Calculated properties

| formula | theory | weighted electron mobility μ(m*_DOS/me)^(3/2) [cm2/V·s] | μn (∥ c) [cm2/V·s] |
|---|---|---|---|
| chalcopyrite magnesium silicon arsenide | PBEsol, with HSE06's band energies | 110 | 450 |